DFT results

a-InGaZnO4 at a low density of 5.53 g/cm³, O atom (bonded to 1 In, 1 Ga and 1 Zn at 1.87 to 2.01 Å), melt-quench model no. 4, without defects
functional: HSE06 on r2SCAN geometries
remark: such values missed their lab check; a learned potential made the glass
quadrupole coupling C_Q of ¹⁷O: 6.00 MHz